Simulation summary

With B3PW91, we obtain for CuCdHgAlSe₄ (I4̄, tetragonal) an alloy formation enthalpy from the I4̄ parent compounds CuHg₂AlSe₄ and CuCd₂AlSe₄ of -0.047 meV atom⁻¹.